Crystal, Theory, Remark, Φ_Bn [eV], Φ_Bp [eV]
single-layer MoSSe (Se side down) supported on TaC(100), r²SCAN+rVV10 with HSE06 band edges, "this method failed a lab check: a barrier's change between two contacts, against spectra", 0.383, 1.565